La8Co2N in No. 12 was studied in DFT-r2SCAN, where its resistivity times mean free path along worst axis equals 39.1 ×10⁻¹⁶ Ω m² and its spin polarisation of current equals 11 %.

Within DFT-r2SCAN, Ca3Y2Sb3O14 in No. 12 is found to have a resistivity times mean free path along worst axis of 464 ×10⁻¹⁶ Ω m² and a spin polarisation of current of -100 %.

Pd8Cu2Se in Immm was studied in DFT-r2SCAN, where its resistivity times mean free path along worst axis equals 15.6 ×10⁻¹⁶ Ω m².

Within DFT-r2SCAN, BaAu2GaGe in P4/nmm is found to have a resistivity times mean free path along worst axis of 53.9 ×10⁻¹⁶ Ω m².

CsPt(PO4)2 in No. 148 was studied in DFT-r2SCAN, where its resistivity times mean free path along worst axis equals 793 ×10⁻¹⁶ Ω m² and its spin polarisation of current equals -94 %.

Sc2Rh5AlB2 in No. 127 was studied in DFT-r2SCAN, where its resistivity times mean free path along worst axis equals 40.9 ×10⁻¹⁶ Ω m².

Pd6BiSe in R-3m was studied in DFT-r2SCAN, where its resistivity times mean free path along worst axis equals 15.1 ×10⁻¹⁶ Ω m².

Within DFT-r2SCAN, Ba3CuAu2 in No. 62 is found to have a resistivity times mean free path along worst axis of 54.5 ×10⁻¹⁶ Ω m².

CrAu14Al in No. 38 was studied in DFT-r2SCAN, where its resistivity times mean free path along worst axis equals 15.5 ×10⁻¹⁶ Ω m² and its spin polarisation of current equals -8 %.

MgAg6Ga2 in No. 12 was studied in DFT-r2SCAN, where its resistivity times mean free path along worst axis equals 11.7 ×10⁻¹⁶ Ω m².

Within DFT-r2SCAN, ScRhGe in No. 62 is found to have a resistivity times mean free path along worst axis of 35.4 ×10⁻¹⁶ Ω m².

Within DFT-r2SCAN, Zr5O2N5 in No. 8 is found to have a resistivity times mean free path along worst axis of 171 ×10⁻¹⁶ Ω m².

Hf6Co2N in P21/c was studied in DFT-r2SCAN, where its resistivity times mean free path along worst axis equals 44.1 ×10⁻¹⁶ Ω m².

Ti2PtC in R-3m was studied in DFT-r2SCAN, where its resistivity times mean free path along worst axis equals 37.0 ×10⁻¹⁶ Ω m².

Within DFT-r2SCAN, Pd2RhS4 in Imma is found to have a resistivity times mean free path along worst axis of 26.6 ×10⁻¹⁶ Ω m².

UCrB4 in No. 55 was studied in DFT-r2SCAN, where its resistivity times mean free path along worst axis equals 27.4 ×10⁻¹⁶ Ω m².